Calculated properties

hexagonal ZrScB<sub>4</sub> (P6/mmm, no. 191) was studied in DFT-r2SCAN, where its E<sub>form</sub> equals -0.99 eV atom⁻¹.

In4GaAs3Sb2 (Imm2) was studied in DFT-PBEsol, where its E<sub>form</sub> equals -0.01 eV atom⁻¹.

Within SevenNet-0+D3(BJ) (machine-learned potential), YGaO3 (Imma) is found to have an E<sub>form</sub> of -2.79 eV atom⁻¹.

Within LAK, rhombohedral BaGa<sub>2</sub>In<sub>2</sub>O<sub>7</sub> (R32, no. 155) (remark: doubtful: it includes the strain energy of another functional's geometry) is found to have an E<sub>form</sub> of -1.98 eV atom⁻¹.